[r2SCAN+SOC] cubic Zr3Sn [Pm-3m], (1 1 1) surface, 10.2 Å thick layer (remark: doubtful: it includes the strain energy of another functional's geometry): surface energy σ = 1.44 J/m2
[r²SCAN] orthorhombic HfPt3Pd4 [Immm], (0 1 0) surface, 4.0 Å thick layer: surface energy σ = 1.99 J/m2
[LDA] monoclinic Pb3Sn2S2Te3 [Cm], (0 1 0) surface, 4.4 Å thick layer (remark: doubtful: it includes the strain energy of another functional's geometry): surface energy σ = 0.32 J/m2
[LDA] GaAlSb2 [I-42d], (110) surface, 4.3 Å film (remark: doubtful: it includes the strain energy of another functional's geometry): surface energy σ = 0.57 J/m2
[rev-vdW-DF2] cubic IrRhZnGa [F-43m], (1 1 0) surface, 4.2 Å thick layer (remark: doubtful: it includes the strain energy of another functional's geometry): surface energy σ = 1.99 J/m2
[HSE06] orthorhombic Sr2Au2Sb [Immm], (0 1 0) surface, 9.9 Å thick layer (remark: doubtful: it includes the strain energy of another functional's geometry): surface energy σ = 0.38 J/m2
[HISS] B11 TiAu [P4/nmm], (1 0 0) surface, 6.6 Å thick layer (remark: doubtful: it includes the strain energy of another functional's geometry): surface energy σ = 2.10 J/m2
[mBEEF] Ca2Pd6Si [R-3m], (0001) surface, 20.2 Å film (remark: doubtful: it includes the strain energy of another functional's geometry): surface energy σ = 1.14 J/m2
[HSEsol] rhombohedral Ba2Pt6GeAs [R-3m], (11-20) surface, 13.4 Å thick layer (remark: doubtful: it includes the strain energy of another functional's geometry): surface energy σ = 0.96 J/m2
[HSE12s] tetragonal SrAg2Al2 [P4/nmm], (1 1 0) surface, 6.6 Å thick layer (remark: doubtful: it includes the strain energy of another functional's geometry): surface energy σ = 0.84 J/m2
[r2SCAN+rVV10] tetragonal Ni3ZnAl2 [P4/mmm], (1 1 0) surface, 6.1 Å thick layer: surface energy σ = 1.97 J/m2
[PET-MAD-S 1.6 (machine-learned potential)] In2GaPSb2 [I-4m2], (100) surface, 10.9 Å film: surface energy σ = 0.53 J/m2
[PBEsol] orthorhombic LaZr2Sn [Cmcm], (0 0 1) surface, 4.4 Å thick layer: surface energy σ = 1.34 J/m2
[PBEsol] tetragonal Cs2TlVSe4 [I-42m], (1 0 0) surface, 8.4 Å thick layer: surface energy σ = 0.16 J/m2
[PBEsol+SOC] orthorhombic UWC2 [Pnma], (0 0 1) surface, 11.0 Å thick layer (remark: doubtful: it includes the strain energy of another functional's geometry): surface energy σ = 3.38 J/m2
[r²SCAN] orthorhombic Ta4Pd [Fmmm], (0 1 0) surface, 9.0 Å thick layer: surface energy σ = 2.42 J/m2